DFT results

PBEsol predicts that a 3-atom Cu cluster on the bare m-HfO2(-111) surface (most stable configuration found, no reaction with the surface) (remark: the same calculation in r2SCAN+rVV10 missed its lab check) has an Eb = [n E_adatom/slab − E_cluster/slab − (n − 1) E_slab]/n of 0.96 eV, an energy to remove one atom from the cluster as an isolated adatom of 0.97 eV, an excess energy per atom relative to the bulk metal of 1.64 eV and an energy released per atom on forming the adsorbed cluster from free gas-phase atoms (positive if exothermic) of 2.43 eV.
LAK on r2SCAN geometries gives InGaZnO4 (R3m) with Mg on 6.25% of the Zn sites (7.7×10²⁰ cm⁻³) (crystal with Ga and Zn in separate layers, periodic array of neutral dopants, at the undoped r2SCAN lattice, no spin-orbit coupling) (remark: not checked against measurements) a conduction band velocity normalized to the undoped band's at the level one electron per dopant would reach (corrected for the dopant array's band folding) of 0.99, a spectral weight of the unfolded conduction band at the hypothetical EF for n = N_dopant of 100 %, a relative Mg weight in conduction-band states at the one-electron-per-dopant filling level of 0.1 % and a wavefunction weight of the undoped conduction band on the replaced atom, at the nominal Fermi level for one electron per impurity atom of 0.5 %.